Computed values

Cu [Fm-3m], ordered substitutional alloy with Al occupying 1/16 of the Cu sites, neutral Cu15Al cell, space group Im-3m by r²SCAN → mean lattice constant a (of the host's cell) 3.590 Å
bond scission step Si2H6* → SiH3SiH2* + H* on the Co/Si-terminated (100) facet of CoSi at an initial coverage of 8.5 Cl* per nm², in-plane cell area 1.17 nm² by harmonic transition-state theory on r2SCAN+rVV10//rev-vdW-DF2 (remark: the same calculation in rev-vdW-DF2 missed its lab check on clean surfaces' barriers; the surface itself rearranges; the layer rearranges into a higher form than its reference, and a lower one may exist; the slab's lower magnetic state isn't used) → log10 of the backward rate constant in s⁻¹ (300 °C, per site at unit coverages) 9.1
rearranged amorphous SiO2 with free OH groups after adsorption of 1.4 HCl/nm², surface area of 1.45 nm² per cell by r2SCAN+rVV10 (remark: a rebuilt layer, which a real surface needn't reach; from a provisional projection; one patch of a glass that a learned potential made) → mean H-O ICOHP (added H bonded to 1 O) -9.30 eV, mean H-O bond order ICOBI (added H bonded to 1 O) 0.78
Re [P63/mmc], (0001) cleavage, split where the atomic layer spacing is 2.23 Å by RPBE on rescaled r2SCAN geometries (remark: not checked against measurements; in r2SCAN the structure is unstable, or nearly so, even before it's strained; may depend on the slab's thickness) → relaxed work of separation (both faces together, in the 1×1 cell) 4.95 J/m²
amorphous In-Ga-Zn oxide (In:Ga:Zn = 3:1:1), Zn atom (bonded to 5 O; 2.41 Å from the defect) at interstitial H (charge +1; as a hydroxyl; nearest metals Ga at 2.4 Å, Zn at 2.4 Å, Zn at 2.7 Å, In at 3.0 Å and In at 3.2 Å) by r²SCAN (remark: such values missed their lab check; a learned potential made the glass) → quadrupole coupling C_Q of ⁶⁷Zn 10.5 MHz, field-gradient asymmetry η 0.20
HfZrO4 [Cmmm], Mn_i center by HSE06 (remark: a lower state may be missing; less sure for a partly filled d or f shell; the host's gap may be too narrow; this method missed its lab check) → transition level above valence band (+4/+3) 1.37 eV, transition level below conduction band (+4/+3) 3.99 eV, transition level above valence band (+3/+2) 2.66 eV, transition level below conduction band (+3/+2) 2.70 eV, transition level above valence band (+2/+1) 4.15 eV, transition level below conduction band (+2/+1) 1.21 eV
reaction CoO(EtCp)* → CoO* + (EtCp)* on Co(0001) by optB88-vdW//rev-vdW-DF2 (remark: the same calculation in rev-vdW-DF2 missed its lab check; the saddle has no imaginary mode on a rigid slab; the barrier may be far too high, as the path may not begin at the reactant's lowest pose) → activation barrier from the adsorbed reactant 1.03 eV
reaction MoH2Cp2* + H* → MoH2(Cp)* + CpH* on Mo(110) by harmonic transition-state theory on r2SCAN+rVV10//rev-vdW-DF2 (remark: the same calculation in rev-vdW-DF2 missed its lab check on barriers; the saddle is only one stage's, and another may be higher; the barrier may be far too high, as the path may not begin at the reactant's lowest pose; DFT didn't follow the whole path) → log10 of the backward rate constant in s⁻¹ (300 °C, per site at unit coverages) 6.0
pristine (010) facet of β-phase Ga2O3, etch step PF3(g) → F (on 2 Ga) + PF2 (on 1 Ga and 1 O), with the surface's Ga-O parted (PF3 breaking its P-F bond), simulation cell of 1.37 nm² by r2SCAN+rVV10 (remark: the surface is metastable, as it has a lower form; charges from the smooth valence density) → total Bader charge of the atoms that came from the gas (with the products adsorbed) 0.19 e
Al4Sb3As [P-43m], Nb_Al center, ordered phase of the alloy by HSE06 (remark: spin-orbit coupling matters here, and is left out; less sure for a partly filled d or f shell; a charge may not be stable) → transition level above valence band (0/-1) 1.39 eV, transition level below conduction band (0/-1) 0.04 eV
monoclinic ZrO2, Nb_Zr center, charge -1, spin 1, about C1 symmetry, nucleus: Zr with 7 O at 2.07 to 2.26 Å, 3.43 Å from the atom with the most spin by DD-PBE0 on HSE06 geometries (remark: not checked against measurements) → quadrupole coupling eQVzz/h of ⁹¹Zr -20.4 MHz
(111) slab in vacuum with 5 cation layers cut from bulk rhombohedral HfO2 (space group R3), indexed on a 5.1 × 5.1 × 5.1 Å cell, with 2 × (O replaced by NH) on each face per 44 Å² cell, faces named by its polarization as cut by LDA on r2SCAN+rVV10 geometries (remark: not checked against measurements; the film left that phase as it relaxed, and what it became depends on the search; rough, as the bare film leaves this phase) → energy change from the bare film (per O replaced by NH, taking up NH3 and giving off H2O, negative if favorable) 0.908 eV
4H-SiC, Ir_i center, 4H polytype, charge 0, spin 1/2, about C1 symmetry, nucleus: Ir with 3 C at 1.93 to 2.15 Å and 5 Si at 2.14 to 2.60 Å, part of the defect, 1.93 Å from the atom with the most spin by HSE06 (remark: transition-metal guests' couplings missed their lab check; much of the isotropic part may be the PAW potential's error; the PAW potential made test molecules' isotropic parts too large; the orbital term is left out, and may be large; the isotropic part lacks core polarization; in a test radical the isotropic part was over 25% off the all-electron value) → principal ¹⁹³Ir hyperfine value (smallest in size) -21.6 MHz, principal ¹⁹³Ir hyperfine value (middle in size) -39.8 MHz, principal ¹⁹³Ir hyperfine value (largest in size) -63.0 MHz
sublimation 1/2 Sr2(iPr-guan)4(s) → SrC18H40N6(g), P-1 phase, molecular solid, 2 formula units in each primitive cell by r2SCAN+rVV10//rev-vdW-DF2 (remark: the same calculation in rev-vdW-DF2 missed its lab check on differences between like compounds) → static sublimation energy (no vibrations) 214.9 kJ/mol, sublimation enthalpy at 298 K (estimated as the static energy minus 2RT) 210.0 kJ/mol
Li_Al at the 180° (10-10) domain wall in wurtzite AlN, zigzag-type IDB*, defect charge state -2, defect coverage of one per 185 Å² of wall, planar wall displacement by r2SCAN+rVV10 (remark: not checked against measurements; uncorrected for its images' field, which can attract the wall) → barrier for the wall to step through the defect (easier direction) 4.733 eV, barrier for the wall to step through the defect (harder direction) 5.193 eV, highest overall climb for the wall to pass the defect (easier direction) 6.300 eV, highest overall climb for the wall to pass the defect (harder direction) 6.300 eV
GaN(0001) with three Cl for every four top Ga atoms, etch step *GaCl + HF(g) → *GaCl-F + H (on 1 N) (HF splitting its H-F bond), initial Ga site coordination: 3 N at 1.94/1.95/1.97 Å + 1 Cl at 2.17 Å, A_cell = 1.05 nm² by ωB97M-V//r2SCAN+rVV10 (remark: not checked against measurements; a barrierless path may exist; a higher saddle may lie on the way; the polar slab has an unscreened field; the saddle covers only a later part of the step; the saddle covers only part of the step) → reverse barrier 0.66 eV
an O vacancy near the interface of HfSiO4 on Si(001), 7.1 Å into the amorphous HfSiO4 from interface 1, the upper (001) face of Si against HfSiO4, at a site bonded to 2 Hf + 1 Si by TASK (remark: one site in one model; one charge is only metastable; the same calculation in HSE06 missed its lab check) → transition level above valence band of Si (+1/0) -0.04 eV
Nb [Im-3m], under (112)[11-1] shear, all other stress components relaxed by PBEsol (remark: past the first instability in r2SCAN) → true shear stress (at 31.5% shear strain) 13.4 GPa, true shear stress (at 35% shear strain) 14.3 GPa, true shear stress (at 38.5% shear strain) 14.9 GPa, true shear stress (at 42% shear strain) 15.1 GPa, true shear stress (at 45.5% shear strain) 14.6 GPa
aqueous oxidation of the Si-As bond of SiH2(OH)-AsH2 (a cluster model of arsenic-doped silicon) by peracetic acid with HF, stepwise oxidation mechanism, with 3 additional explicit waters, etchant as a preformed complex at 1 M by LC-ωPBE-D3(BJ)/SMD//B3LYP-D4 (remark: this method missed its lab check) → Gibbs energy of the reactant complex relative to the separated reactants (25 °C) 13.7 kJ/mol, Gibbs energy of the first transition state relative to the separated reactants (Si-O forms and H transfer, 25 °C) 67.9 kJ/mol, Gibbs energy of the intermediate relative to the separated reactants (adduct, 25 °C) 67.6 kJ/mol, Gibbs energy of the second transition state relative to the separated reactants (As-O forms, Si-As breaks, O-O breaks and 2 H transfers, 25 °C) 98.0 kJ/mol, Gibbs energy of the product complex relative to the separated reactants (25 °C) -377.4 kJ/mol
amorphous gallium-zinc oxide (1:1 Ga:Zn), O atom (neighbours Ga at 1.85 Å (which has 4 O), Ga at 2.00 Å (6 O), Zn at 2.04 Å (4 O), Zn at 2.18 Å (3 O); 2.87 Å from the defect) at an O vacancy (charge 0; the missing O was bonded to 1 Ga and 2 Zn; nearest metals Zn at 1.4 Å, Ga at 1.7 Å, Zn at 1.9 Å, Ga at 3.1 Å and Ga at 3.4 Å) by LAK with a full core hole on r2SCAN geometries (remark: such values missed their lab check; a learned potential made the glass) → shift of the onset of the O K-edge absorption (relative to the same atom without the defect) -0.29 eV, shift of the centroid of the O K-edge absorption (relative to the same atom without the defect) 0.02 eV
amorphous indium-zinc oxide (1:1 In:Zn), hydroxyl's O at interstitial H (charge +1) by r2SCAN ΔSCF (remark: a learned potential made the glass; some sites aren't minima in HSE06; some sites include a lasting rearrangement of the glass) → scatter (1σ) of the core-level O 1s binding-energy shift (over 28 sites) 0.39 eV
missing oxygen atom near the interface of o-Hf0.5Zr0.5O2(100) on a-Al2O3, 3.3 Å into orthorhombic Hf0.5Zr0.5O2 from interface 1, site bonded to 1 Hf + 2 Zr by HSE06 (remark: one site in one model; a metastable level; this method missed its lab check; includes rebonding) → vertical level above valence band of orthorhombic Hf0.5Zr0.5O2 (charge 0 to -1) 5.93 eV, relaxation energy after the vertical transition (charge 0 to -1) 0.71 eV, vertical level above valence band of orthorhombic Hf0.5Zr0.5O2 (charge -1 to 0) 3.94 eV, relaxation energy after the vertical transition (charge -1 to 0) 1.28 eV, mass-weighted displacement ΔQ between the charge states (0/-1) 7.9 amu^½ Å
gaseous GaH3(OH2), name: aquatrihydridogallium by G0W0@ωB97X-D3(BJ)//ωB97X-D3(BJ) (remark: not checked against measurements) → binding energy of occupied level 2 (counted from the highest, with levels of like energy grouped) 13.6 eV, binding energy of occupied level 3 (counted from the highest, with levels of like energy grouped) 15.4 eV, binding energy of occupied level 4 (counted from the highest, with levels of like energy grouped) 17.2 eV, binding energy of occupied level 5 (counted from the highest, with levels of like energy grouped) 20.6 eV, binding energy of occupied level 6 (counted from the highest, with levels of like energy grouped) 25.5 eV, binding energy of occupied level 7 (counted from the highest, with levels of like energy grouped) 34.2 eV
OsAl [Pm-3m], freestanding NW (wire axis ∥ [110], D = 1.21 nm), wire stoichiometry Al18Os18, 36 atoms in the 1D unit cell by r²SCAN (remark: magnetic here, unlike the bulk, perhaps spuriously; functionals differ widely on its moments) → density of states at the Fermi level 0.476 states/(eV atom)
O interstitial at the a-SiO2/a-InGaZnO4 interface, structural model 2, at a depth of 1.1 Å in amorphous SiO2 from interface 2, bonded to 1 In + 1 O for q = +1 and to 3 In for q = -2 by TASK (remark: one site in one model; the glass itself may hold the carrier; includes a wider rearrangement of the stack; the defect moves or rebonds away from this site; the same calculation in HSE06 missed its lab check) → transition level above valence band of amorphous InGaZnO4 (0/-2) 0.56 eV
aqueous [VO(C4H4O6)(H2O)3], octahedral, doublet, ligand bound by 1 alcohol O and 1 carboxyl O, protonated at alcohol O and carboxyl O; ligand, in any protonation state: L-tartrate by ωB97M-V/SMD//B3LYP-D4 with 12 explicit outer waters → total intrinsic atomic orbital charge on the outer waters 0.19 e
gas-phase protolysis TaH2(NH2)Cp2 + NH3 → TaH(NH2)2Cp2 + H2 by r2SCAN-D4//ωB97X-D3(BJ) (remark: the same calculation in ωB97M-V missed its lab check on activation energies) → activation enthalpy at 298 K (from separated reactants, singlet path) 100.1 kJ/mol
the aqueous cleavage of the Si-N bond of Si(OH)3-NHSiH3 (a cluster model of silicon nitride) by acid hydrolysis with H3O⁺, 1 further explicit water, etchant at 1 mol/L, associative path by r2SCAN-D4/SMD//B3LYP-D4 (remark: this method missed its lab check; the change with temperature is unreliable; with so few waters the barrier may be far off; ωB97M-V's Si-N barriers are far below those from measured etch rates) → log10 of the Eyring rate per bond in s⁻¹ (80 °C, 1 mol/L of etchant) 8.4, log10 of the Eyring rate per bond in s⁻¹ (160 °C, 1 mol/L of etchant) 7.7
gaseous HfI2, name: hafnium diiodide by binary-encounter-Bethe (BEB) theory on G0W0 levels//ωB97X-D3(BJ) (remark: not checked against measurements; spin-contaminated) → electron-impact ionization rate coefficient (Maxwellian electrons, kT = 2 eV) 1.4e-15 m³/s, electron-impact ionization rate coefficient (Maxwellian electrons, kT = 3 eV) 8.6e-15 m³/s, electron-impact ionization rate coefficient (Maxwellian electrons, kT = 5 eV) 4.2e-14 m³/s, electron-impact ionization rate coefficient (Maxwellian electrons, kT = 10 eV) 1.7e-13 m³/s
the aqueous cleavage of the W-O bond of WO2(OH)-OWO2OH (a cluster model of WO3) by HF, 2 further explicit waters, etchant at 1 mol/L, a path on which the metal first binds the new group by r2SCAN-D4/SMD//B3LYP-D4 (remark: this method missed its lab check; a lower path may exist; rough, as its top isn't a saddle; the metal has fewer neighbors than in many solids, so may react far more easily than its film; the metal may hold too few waters; ωB97M-V's barriers on metals are below measured ones; forms with a further bridge, which can be much lower, were left out) → Gibbs energy barrier at 25 °C (largest rise from the reactants or any minimum reached first) 47.1 kJ/mol, log10 of the Eyring rate per bond in s⁻¹ (25 °C, 1 mol/L of etchant) 4.5
Ni2Al3 [P-3m1], Mn_Ni center by r²SCAN → Bader charge of Mn -1.42 e, magnetic moment of Mn 3.12 μB, relaxation volume 6.4 Å³, shortest Mn-Al distance 2.45 Å, shortest Mn-Ni distance 2.65 Å
S at the hcp Ru Σ7(0001) twist boundary, on Ru sites, solute coverage 0.75 atoms/nm² by LAK + Landauer transport (remark: the same calculation in r2SCAN missed its lab check on pure metals' clean boundaries; may not be converged) → specific resistance added to the clean boundary's 0.004 fΩ m², specific resistance 0.637 fΩ m², mean electron reflection probability 51.9 %, Landauer conductance per area 0.8145 ×10¹⁵ S/m²